Calculated properties

According to r2SCAN, LuIn3O6 (Ia-3) has a density of 7.65 g/cm³, an energy above competing phases of 33 meV/atom and a cohesive energy of 5.18 eV/atom.
At the a learned potential, on a structure that the potential relaxed and DFT didn't level, Ti12SnSi3O4 (Im-3) shows a volume by a learned potential, on a structure that it relaxed and DFT didn't of 13.50 Å³ per atom, a formation energy by a learned potential, on a structure that it relaxed and DFT didn't of -1.368 eV per atom and an energy above rivals by a learned potential, on a structure that it relaxed and DFT didn't of 127 meV per atom.
According to r2SCAN, a (10-11) slab of Lu27In7ZrN35 (#143) has a surface energy of 1.8 J/m2.
According to r2SCAN, a (11-20) slab of TiSi10P12 (#156) has a surface energy of 1.3 J/m2.